Simulation summary

HSE06 run on 4H-SiC, substitutional Be on the Si site (Be_Si), 4H polytype, charge 0, spin 1, on the hexagonal site of Si, about Cs symmetry, nucleus: Si with 4 C at 1.87 to 1.89 Å, 1.87 Å from the atom with the most spin, mean of 2 alike (remark: the isotropic part lacks core polarization) finished: isotropic ²⁹Si hyperfine coupling a = 11.6 MHz, axial ²⁹Si hyperfine coupling b (A∥ = a + 2b) = 0.23 MHz